DFT results

Q: What does ωB97M-V/SMD//B3LYP-D4 give for the aqueous cleavage of the Si-O bond of Si(OH)F2-OSiH3 (a cluster model of SiO2) by H2O2 (keeping its O-O bond) (3 further explicit waters, etchant at 1 mol/L, associative path) (remark: this method missed its lab check)?
A: The Gibbs free energy change from the separated reactants to the product complex at 25 °C is 52.1 kJ mol⁻¹.

Q: What does ωB97M-V//r2SCAN+rVV10 give for the reaction O-[C3H9Si]* + TaCl5 → O-TaCl4* + [C3H9Si]Cl at a full inhibitor layer of (dimethylamino)trimethylsilane (bound by SiMe3(NMe2) + H* → SiC3H9* + C2H7N; 2.8 per nm²) on OH-terminated amorphous SiO₂ (4.1 OH nm⁻²) (surface cell area 1.45 nm²) (remark: not checked against measurements; an unconfirmed saddle; one patch of a glass that a learned potential made; the slab has a lower form)?
A: The apparent barrier (transition state vs. separated reactants) is 0.78 eV and the activation barrier from the adsorbed state is 1.40 eV.

Task: estimate the DD-PBE0 on HSE06 geometries result for nitrogen replacing oxygen next to a gallium-on-zinc antisite defect in indium gallium zinc oxide [P2/m] (Ga and Zn ordered in rows, charge +1, spin 1/2, on the O site with 2 Ga and 2 Zn at a mean 2.03 Å, about Cs symmetry, nucleus: Ga with 3 O at 1.86 to 1.91 Å and 1 N at 1.93 Å, part of the defect, 1.93 Å from the atom with the most spin) (remark: the isotropic part lacks core polarization).
Answer: isotropic hyperfine parameter a(⁶⁹Ga) -122 MHz and axial hyperfine coupling constant b of ⁶⁹Ga (with A∥ = a + 2b) 1.82 MHz

Q: What does HSE06 on r2SCAN+rVV10 geometries give for wurtzite AlN with 12.5% Be on the cation sublattice compensated by V_N on 4.17% of N sites (zero pressure, one Al₄₂Be₆N₄₆ SQS) (remark: this method missed its lab check)?
A: The computed E_gap (counting any defect levels) is 3.28 eV.

Q: What does r2SCAN on HSE06 geometries give for a zinc monovacancy next to copper replacing zinc in wurtzite zinc monoxide [P6₃mc] (charge +1, spin 2, about C1 symmetry, nucleus: Cu with 4 O at 1.82 to 1.94 Å, part of the defect and with the most spin) (remark: the ground state is unsure; sensitive to the k-mesh)?
A: The spin-up minus spin-down electron count in the atom's Voronoi cell is 0.907 electrons.

Q: What does RPBE//rev-vdW-DF2 give for the reaction Ir(hfac)(CO)2* → Ir(CF3C(O)CC(CF3)O)(CO)2* + H* on Ir(211) (hfac: hexafluoroacetylacetonate) (remark: this method puts whole depositions too far uphill)?
A: The reaction energy relative to isolated adsorbed species, without coadsorbate interactions is -0.15 eV.

Task: estimate the GGA-PBEsol result for the band of the N-H stretch of hydrogen-bonded NH bonded to two Si (the lower in wavenumber of 2 such; one mode per cell) on Si₂N₂O (amorphous surface, NH₂: 1.7 nm⁻², OH: 3.4 nm⁻², NH: 3.4 nm⁻²) (1.2 nm² surface cell) (remark: not checked against measurements; one small patch, and a learned potential made the glass).
Answer: IR intensity per cell with the field normal to the surface 11 km/mol

Task: estimate the BEEF-vdW on rescaled rev-vdW-DF2 geometries result for hydrogen interstitial in the subsurface region of NiSi₂(111) (Si-terminated) (5 H* per cell, areal density 9.8 nm⁻², weakest-binding one moved to its minimum-energy site in the first 2.58 Å under the surface, other H* staying adsorbed) (remark: the same calculation in rev-vdW-DF2 missed its lab check on pure metals).
Answer: E_rel with respect to H_ads 1.06 eV

Task: estimate the r²SCAN result for an interstitial hydrogen atom next to scandium replacing aluminum in w-aluminium nitride (charge -1, Cs symmetry, local vibrational mode: the 3rd highest of 3).
Answer: change in harmonic wavenumber upon deuteration at the defect's H site -341.7 cm^-1 and ratio of harmonic wavenumbers before and after replacing the H atom in the defect with deuterium 1.357

Q: What does DLPNO-CCSD(T)/CBS//B3LYP-D4 plus ωB97M-V/SMD solvation with no outer waters give for the reaction [Sn(NH₃)₃(H₂O)₂]²⁺ + NH₃ ⇌ [Sn(NH₃)₄]²⁺ + 2 H₂O in aqueous solution (remark: the same calculation in ωB97M-V/SMD missed its lab check; the method's mean absolute error on like measurements is 9.5 log units)?
A: The log10 of the association constant at 25 °C is 3.3.

Task: estimate the HSE06 on r2SCAN+rVV10 geometries result for an isolated HfO₂(101) slab of 6 cation layers cleaved from the bulk polar orthorhombic Pmn21 phase (Miller indices based on a 3.4 × 5.1 × 3.8 Å unit cell, F⁻ adsorption on the positive face and F-for-O substitution on the negative face, 1 of each per 26 Å² surface cell) (remark: not checked against measurements; it may have no barrier to the lower form; only metastable; the k-mesh can miss a band edge).
Answer: ionization potential (IP) on the positive-polarization side 7.67 eV, VBM depth below the vacuum level of the negative polar face 7.58 eV, χ (P⁺ surface) 2.95 eV, electron affinity of the negative polar surface 2.86 eV and computed E_gap (counting any surface states) 4.72 eV

Q: What does B2GP-PLYP-D3(BJ)//ωB97X-D3(BJ) give for gaseous HfCl2(NEtMe) (name: dichloro(ethylmethylamido)hafnium) (remark: not checked against measurements)?
A: The vertical ionization potential is 6.88 eV, the adiabatic ionization potential with rearrangement of the cation is 6.37 eV, the EA_v is 0.78 eV, the EA_ad is 0.84 eV and the vertical detachment energy of the anion is 1.02 eV.

Task: estimate the PBE0-D3(BJ)//ωB97X-D3(BJ) result for the gas-phase dissociation InMe2(hfac) → InMe(hfac) + CH3 (hfac: hexafluoroacetylacetonato) (remark: not checked against measurements).
Answer: energy required to break the bond at T = 0 K 2.72 eV

Task: estimate the r2SCAN-D4//PBE0-D3(BJ) result for the gas-phase reaction BH2 → BH + H (remark: not checked against measurements; the program warned about an electronic state).
Answer: bond dissociation enthalpy, ΔH_298 375.6 kJ mol⁻¹

Q: What does r2SCAN on r2SCAN+rVV10 geometries give for a surface Co atom (bonded to 9 Co, and to C of the adsorbate; 0.1 Å above the adsorbate-free surface's top heavy atom) beside reacted MgCp2 (split into C5H5Mg (on Co) and C5H5 (on Co)) on adsorbate-free Co(0001) (surface coverage 1.19 nm⁻²) (remark: other products may be lower)?
A: The Co Bader charge (ground state) is 0.14 e, the atoms-in-molecules (AIM) charge on Co with the core vacancy present and its charge counted is 0.01 e, the ground-state local spin moment of Co is 1.69 μB and the Co atomic spin moment (core-hole state) is 0.38 μB.

Task: estimate the r2SCAN+rVV10 result for a substrate-free Hf₀.₅Zr₀.₅O₂ film with a thickness of 6 cation layers, cut parallel to the (011) plane of the polar Pca21 crystal (polarization along c, alternating Hf and Zr planes, 1 F⁻ adsorbed on the positive surface and as many O replaced by F on the negative surface per 37 Å² cell) (remark: not checked against measurements; the k-mesh can miss a band edge).
Answer: χ (bulk CBM, P⁺ surface) 3.96 eV and depth of the bulk conduction band minimum below the vacuum level of the negative polar face 2.06 eV

Task: estimate the optB86b-vdW on r2SCAN geometries result for an interstitial nickel atom in tantalum disilicide [P6₂22] (remark: not checked against measurements).
Answer: dissolution energy of Ni, referenced to bulk Ni 1.03 eV

Task: estimate the RPBE on rescaled r2SCAN geometries result for Cl trapped at a vacancy in Cu [Fm-3m] (vacancies in equilibrium, under 1 bar of Cl2, if no compound forms) (remark: not checked against measurements).
Answer: log₁₀ solubility of Cl (Cl/host atomic ratio) at 100 °C -27.8, log₁₀ solubility of Cl (Cl/host atomic ratio) at 400 °C -16.9 and log₁₀ solubility of Cl (Cl/host atomic ratio) at 800 °C -11.8

Q: What does RPBE//rev-vdW-DF2 give for the reaction MoO(acac)2* → MoO(acac)* + acac* on Mo(110) (acac: acetylacetonate) (remark: the barrier may be far too high, as the path may not begin at the reactant's lowest pose)?
A: The intrinsic activation energy of the surface step, from the adsorbed reactant is 0.20 eV.

Task: estimate the LAK result for Li₂CdPb [F4̄3m] (crystal structure from r2SCAN) (remark: the lattice has imaginary phonons at 295 K in one or more functionals).
Answer: ballistic-limit conductance per cross-sectional area, current crossing the (001) plane 0.140 ×10¹⁵ S/m², ballistic-limit conductance per cross-sectional area, current crossing the (110) plane 0.138 ×10¹⁵ S/m² and ballistic-limit conductance per cross-sectional area, current crossing the (111) plane 0.137 ×10¹⁵ S/m²

Task: estimate the LDA on r2SCAN+rVV10 geometries result for a free-standing (201) film of 8 cation layers cut from antipolar orthorhombic (Pbca) ZrO2 (indexed on a 10.1 × 5.3 × 5.1 Å cell, with 3 H2O taken up on each face per 75 Å² cell) (remark: not checked against measurements; sensitive to the arrangement of H).
Answer: magnitude of the vacuum potential step across the slab 0.00 eV

Task: estimate the RPBE//r2SCAN+rVV10 result for the etch step (*Si)SiCl3 + HCl(g) → *SiH + SiCl4(g) (HCl breaking the last Si-Si back bond; once the site has reacted with 2 HCl) on (110)-oriented silicon in which every top surface atom carries one H atom (cell area 1.25 nm²) (remark: not checked against measurements; may include the relief of strain in an etched pit).
Answer: relative energy of the separated products (separated reactants = 0) -4.16 eV

Task: estimate the r2SCAN+rVV10//rev-vdW-DF2 result for CH3CH2CH2CH adsorbed on Sc/Si-terminated ScSi(010) (axes c < a < b) (remark: the same calculation in rev-vdW-DF2 missed its lab check; the program warned about an electronic state).
Answer: formation energy referenced to gas-phase CH₄ and H₂ 3.20 eV

Q: What does r²SCAN give for platinum dialuminide [Fm3̄m] (CaF2 prototype, tensile axis ∥ [100], all other σ_ij = 0)?
A: The ρv² of the slowest elastic wave at 7.5% elongation is 9.5 GPa.

Q: What does transition-state theory on optB88-vdW//r2SCAN+rVV10 give for the reaction Mo(C6H6)2 → Mo(C6H6)* + C6H6 at a full inhibitor layer of acetic acid (bound by AcOH + OH* → C2H3O2* + H2O; 5.4 per nm²) on amorphous Al2O3 with 7.2 OH per nm² (1.11 nm² cell, gas at 10 Pa) (remark: not checked against measurements; a structure isn't fully relaxed; from a constrained structure, not a true saddle; one patch of a glass that a learned potential made; the reference layer relaxed to a lower form; the separated products may be too high; the slab has a lower form; the true top may be higher; with estimated vibrations)?
A: The log10 of net reaction events per site per second at 150 °C, disregarding competing reactions is -35.6, the log10 of net reaction events per site per second at 250 °C, disregarding competing reactions is -28.6 and the log10 of net reaction events per site per second at 350 °C, disregarding competing reactions is -23.8.

Q: What does RPBE//rev-vdW-DF2 give for the reaction SiCl4* → SiCl3* + Cl* on Si-terminated C49-TiSi2(021) (axes a < c < b) (remark: not checked against measurements)?
A: The reaction energy relative to isolated adsorbed species, without coadsorbate interactions is -0.62 eV.

Q: What does scalar-relativistic Hartree-Fock give for an isolated Be⁰–Zr⁰ atom pair (lowest-lying state found, central collision (b = 0), energy in the centre-of-mass frame) (remark: not checked against measurements)?
A: The distance of closest approach r_0 at E = 1000 eV is 0.3501 Å and the distance of closest approach r_0 at E = 3000 eV is 0.2061 Å.

Q: What does GGA-PBEsol give for the band of the antisymmetric C-H stretch of CH3 bonded to Si (6 modes per cell) at the reacting site after the step Si-H* + SiMe3(NMe2) → Si-SiMe3* + HNMe2 on hydrogen-terminated Si-face 4H-SiC(0001) surface (one H on each surface Si) (1.0 nm² surface cell) (remark: the product may have lower forms)?
A: The intensity-weighted ⟨ν̃_harm⟩ is 3035 cm^-1.

Q: What does LAK on r2SCAN geometries give for an O atom (bonded to 2 Ga and 2 Zn; to 2 Ga and 1 Zn without the defect; 3.07 Å from the defect) at an O vacancy holding one H (charge -1; as H on metal; the missing O was bonded to 1 In and 3 Zn; nearest metals Ga at 1.5 Å, In at 1.8 Å, Zn at 2.5 Å, Zn at 2.6 Å and Zn at 3.3 Å) in amorphous phase of In-Ga-Zn-O with 1:1:4 cation stoichiometry (remark: such values missed their lab check; a learned potential made the glass; metals trap two of the electrons, and in HSE06 such forms are almost never as stable as charge +1)?
A: The oxygen-17 quadrupolar coupling C_Q is -2.85 MHz.

Task: estimate the ωB97M-V//ωB97X-D3(BJ) result for ReCl₃⁺ formation from gas-phase ReOCl₃ (e⁻ + ReOCl₃ → ReCl₃⁺ + O + 2e⁻) (remark: not checked against measurements).
Answer: 0 K thermochemical limit for the reaction 14.47 eV

Q: What does r²SCAN give for an interstitial hydrogen atom next to substitutional germanium in cubic diamond (carbon) (defect charge of +1) (remark: such values missed their lab check)?
A: The initial-state ΔE_B(C 1s) w.r.t. perfect crystal (one atom at r = 2.2 Å from defect center, 2nd highest value of 3 site types at this r) is 1.05 eV, the initial-state C 1s BE shift vs. pristine bulk (one atom at 2.2 Å from the defect center, highest-valued of 3 distinct environments there) is 1.30 eV, the C 1s initial-state CLS (binding-energy scale, perfect-crystal reference) of one atom at a distance of 2.4 Å from the defect centre is 1.03 eV, the C 1s initial-state CLS (binding-energy scale, perfect-crystal reference) of one atom at a distance of 2.7 Å from the defect centre is 1.14 eV, the C 1s initial-state CLS (binding-energy scale, perfect-crystal reference) of one atom at a distance of 2.9 Å from the defect centre is -0.36 eV and the C 1s initial-state CLS (binding-energy scale, perfect-crystal reference) of one atom at a distance of 3.0 Å from the defect centre is 1.07 eV.

Task: estimate the RPBE//r2SCAN+rVV10 result for the etch step (*Ge)Si(OH)3 + H2O(g) → *GeH + Si(OH)4(g) (H2O breaking the last Si-Ge back bond; once the site has reacted with 2 H2O) on (2×1)-reconstructed Si₀.₅Ge₀.₅(100) surface with each dimer atom terminated by one hydrogen atom (four-coordinate Si site, Si-O = 1.63/1.64/1.64 Å and Si-Ge = 2.39 Å in the initial state, 2.39 Å bond dissociates, 1.22 nm² periodic cell) (remark: not checked against measurements; one random arrangement of the alloy).
Answer: ΔE_ads prior to reaction (< 0 when bound) -0.16 eV